Computed values

* TiVN (titanium vanadium nitride) (P3m1), (11-20) facet, 8.7 Å film: optB86b-vdW magnetic moment 0.11 μ_B/atom
* Fe7Co intermetallic (P-6m2): SevenNet-l3i5 (machine-learned potential) lowest optical-branch frequency at the BZ center (negative for an imaginary mode) 58.83 cm^-1
* YIrBi intermetallic (P31m), scandium atom occupying an yttrium lattice site, 1 in 9: vdW-DF3-opt1 (remark: doubtful: it includes the strain energy of another functional's geometry) energy of substitution 0.34 eV
* CsZnAs (cesium zinc arsenide) (P-6m2): DFT (PBEsol) hole effective mass (harmonic mean over directions) 0.155 m₀, Hill shear modulus 21.67 GPa, Young's modulus (Voigt–Reuss–Hill average) 53.40 GPa, C11 86.29 GPa, C12 27.63 GPa
* InSnBi intermetallic, (100) film, about 9 Å thick, with Hg for the outermost In: GAM electron work function 3.83 eV
* MnBi2S4 (manganese bismuth sulfide) (I4_1/amd): HSE06 hybrid DFT calculated max. energy gap near E_F 2.312 eV, calculated electronic gap between occupied and empty levels 2.312 eV, highest spin magnetic moment among all atomic sites 4.504 μ_B
* Mg4Se2IBr3 (Cm): r2SCAN+D3(BJ) compression modulus 27 GPa
* RbSO4F (P-1), N substituting for O (site 4 of 4), 1 in 16: optPBE-vdW total spin magnetic moment of the cell 1 μ_B, highest spin magnetic moment among all atomic sites 0.559 μ_B
* HfZr3S6 (hafnium zirconium sulfide) (C2/m), selenium atom occupying a sulfur lattice site (site 2 of 2), 1 in 18: HISS (remark: doubtful: the cells may differ in a second way, such as a distortion that only some of them made, so their differences needn't come from the stated change) N(E) within ~0.4 eV of E_F 0.257 states/eV per atom
* PtAu8 intermetallic (I4/mmm), (001) facet, 8.1 Å film: r2SCAN meta-GGA mean nearest-neighbor separation 2.829 Å, slab thickness d between the centres of the outermost atoms 6.166 Å, shortest interatomic contact 2.812 Å
* LaAg2SnGe (lanthanum silver tin germanide) (I4mm): r2SCAN meta-GGA N(E) within ~0.2 eV of E_F 0.233 states/eV per atom
* NiWO4 (P2/c), Sb substituting for W, 1 in 4: r2SCAN+rVV10 (remark: not the ground state) total spin magnetic moment of the cell 7 μ_B, highest spin magnetic moment among all atomic sites 1.656 μ_B
* La2IrAu3Al4 intermetallic (C222), silver atom occupying a gold lattice site (4-fold site), 1 in 9: r2SCAN meta-GGA N(E) within ~0.4 eV of E_F 0.528 states/eV per atom
* MgAgSn intermetallic (F-43m), (110) facet, 9.1 Å film: PET-MAD-S 1.6 (machine-learned potential) E_surf 0.88 J m-2
* W3NbSSe7 (Pm), neutral tungsten vacancy (site 1 of 3), 24-atom cell, from the pure elements: HSE06 hybrid DFT (remark: doubtful: it includes the strain energy of another functional's geometry) defect formation energy 3.80 eV
* Ca4RhAu3 intermetallic (R-3m): r2SCAN+D3(BJ)+SOC N(E) within ~0.2 eV of E_F 0.503 states/eV per atom